First-principles data

## monoclinic C₆H₁₀EuN₃O₁₁P₂ (C2/c)
r²SCAN+rVV10 results
maximum phonon frequency: 3407 cm⁻¹
ω_LO,max at Γ: 3407 cm⁻¹
mean phonon frequency: 950 cm⁻¹
equivalent Debye temperature for the first phonon frequency moment: 1823 K
largest phonon band gap: 1316 cm⁻¹
ZPE: 176.7 meV atom⁻¹